Simulation summary

| Formula | Symmetry | Case | Theory | Remark | Result |
|---|---|---|---|---|---|
| MoVS₄ | P-3m1 | +0.5% [1-100] uniaxial strain | LDA | - | electronic density of states near the Fermi level (within about 0.4 eV) 0.392 states/eV per atom; maximum local spin moment 0.001 Bohr magnetons |
| Mg₂Co | P6₂22 | - | LDA | - | electronic density of states near the Fermi level (within about 0.4 eV) 0.729 states/eV per atom; spin polarization P close to the Fermi level -36.55 %; maximum local spin moment 0.974 Bohr magnetons |
| TiW₂MoS₈ | P3m1 | +3% [11-20] uniaxial strain | PBE+D3(BJ) | - | electronic density of states near the Fermi level (within about 0.4 eV) 0.137 states/eV per atom; strain energy 8.948 meV/atom; σ (uniaxial, tension positive) 5.443 GPa |
| Ga₄B₂N₃As₃ | Cm | - | r²SCAN | - | electronic density of states near the Fermi level (within about 0.4 eV) 0.188 states/eV per atom |
| Sn3MoS2Se6 | P3m1 | - | rSCAN | - | electronic density of states near the Fermi level (within about 0.4 eV) 0.330 states/eV per atom |
| W₃MoGeSi₇ | Imm2 | +1.2% biaxial strain parallel to (001) | GGA-PBEsol | - | electronic density of states near the Fermi level (within about 0.4 eV) 0.139 states/eV per atom; strain energy 5.931 meV/atom; average in-plane stress (tensile positive) 5.861 GPa |
| TiV2NbO8 | Cmm2 | +4.5% shear strain between [001] and [100] | GGA-PBEsol | - | electronic density of states near the Fermi level (within about 0.4 eV) 0.381 states/eV per atom; spin polarization P close to the Fermi level 88.29 %; maximum local spin moment 1.426 Bohr magnetons |
| Al₃B₅As₈ | P3m1 | - | PBE+D4 | - | electronic density of states near the Fermi level (within about 0.4 eV) 0.308 states/eV per atom |
| ordered WGe₀.₂Si₁.₈ | Fmm2 | -1.6% [010] uniaxial strain | GGA-PBE | doubtful: the average over energy may be far from the value at the Fermi level itself, and can even change the other way | electronic density of states near the Fermi level (within about 0.4 eV) 0.152 states/eV per atom |
| Ru₃RhCo₂Al₆ | Cmmm | +1.6% biaxial strain parallel to (001) | r2SCAN+rVV10 | - | electronic density of states near the Fermi level (within about 0.4 eV) 0.538 states/eV per atom |
| Mg₁₀Al₃Tl | Cm | - | GGA-PBEsol | - | electronic density of states near the Fermi level (within about 0.4 eV) 0.380 states/eV per atom |
| In3NPAs | Cm | - | TPSS | - | electronic density of states near the Fermi level (within about 0.4 eV) 0.140 states/eV per atom |